First-principles data

Q: What does DFT (PBEsol) give for the band of the Si-O stretch of OH bonded to Si (mixed with the motion of the slab's own bonds; the 3rd highest in wavenumber of 3 such; one mode per cell) at the reacting site after the step O-H* + HfCl4 → O-HfCl3* + HCl on amorphous SiO2 surface model (OH coverage = 4.1 nm⁻²) (cell area 1.5 nm²) (remark: not checked against measurements; one small patch, and a learned potential made the glass; the product may have lower forms)?
A: The IR intensity per cell with the field normal to the surface is 2.0 km/mol.

Q: What does DFT (PBEsol) give for the band of the Si-H stretch of SiH bonded to three Si (one mode per cell) at the reacting site before the step Si-H* + SiPh(OMe)3 → Si-SiPh(OMe)2* + MeOH on Si(100)-(2×1), with one H on each dimer atom (1.2 nm² cell) (remark: not checked against measurements)?
A: The IR intensity per cell with the field normal to the surface is 14 km/mol.

Q: What does rev-vdW-DF2 give for the band of the symmetric N-H stretch of NH2 bonded to Si (the lower in wavenumber of 2 such; one mode per cell) at the reacting site after the step N-H* + SiMe3(NMe2) → N-SiMe3* + HNMe2 on a-Si3N4 surface (4.3 NH2 nm⁻², 4.3 NH nm⁻²) (cell area 1.2 nm²) (remark: not checked against measurements; one small patch, and a learned potential made the glass; the product may have lower forms)?
A: The IR intensity per cell with the field normal to the surface is 0.8 km/mol.

Q: What does DFT (PBEsol) give for the band of the antisymmetric Mo-O stretch of O bonded to Mo (one mode per cell) at the reacting site before the step O-H* + O-MoO2Cl* → (O)2MoO2* + HCl (earlier: MoO2Cl2 binds at O-H and loses Cl as HCl) on amorphous InGaZnO4 with 6.9 OH per nm² (1.2 nm² cell) (remark: not checked against measurements; one small patch, and a learned potential made the glass)?
A: The IR intensity per cell with the field normal to the surface is 23 km/mol.

Q: What does DFT (PBEsol) give for the band of the antisymmetric deformation of CH3 bonded to Ru (mixed with the antisymmetric deformation of CH3 bonded to In; 2 modes per cell) at the reacting site after the step InMe3 → InMe2* + Me* on Ru(0001) covered by a quarter monolayer of hcp-hollow O in a (2×2) structure (cell area 1.0 nm²) (remark: not checked against measurements; another conformer than in r2SCAN+rVV10; the product may have lower forms)?
A: The IR intensity per cell with the field normal to the surface is 0.0 km/mol.

Q: What does r2SCAN+rVV10 give for the band of the bend of OH bonded to two Hf (the 2nd highest in wavenumber of 6 such; 2 modes per cell) on amorphous HfO2 with 6.7 OH per nm² (1.2 nm² cell) (remark: not checked against measurements; one small patch, and a learned potential made the glass)?
A: The IR intensity per cell with the field normal to the surface is 15 km/mol.

Q: What does DFT (PBEsol) give for the band of the W-C stretch of C bonded to three Mo, O and W (one mode per cell) at the reacting site after the step W(CO)6 → W(CO)5* + CO* on pristine Mo(110) slab (cell area 1.1 nm²) (remark: not checked against measurements; the product may have lower forms)?
A: The IR intensity per cell with the field normal to the surface is 0.1 km/mol.